Crystal & Symmetry & System & Theory & Remark & a$_{iso}$(²⁷Al) [MHz] & ²⁷Al dipolar hyperfine coupling b (A$_{∥}$ = a$_{iso}$ + 2b) [MHz] \\
\hline
theta-aluminum(III) oxide & - & nearest-neighbor V$_{O}$–H$_{i}$ pair, charge 0, spin 1/2, on the O site with 3 Al at a mean 1.79 Å, about Cs symmetry, nucleus: Al with 1 H at 1.72 Å and 5 O at 1.85 to 2.01 Å, 3.37 Å from the atom with the most spin & PBEsol on HSE06 geometries & this charge is never the stable one; the isotropic part lacks core polarization & 260 & 13.7 \\
wurtzite aluminium nitride & P6$_{3}$mc & Na$_{Al}$, charge +2, spin 1, about C3v symmetry, nucleus: Al with 4 N at 1.86 to 1.89 Å, 1.89 Å from the atom with the most spin, mean of 6 alike & DD-PBE0 on HSE06 geometries & the ground state is unsure; may be spin-contaminated; the isotropic part lacks core polarization & -14.4 & 0.60 \\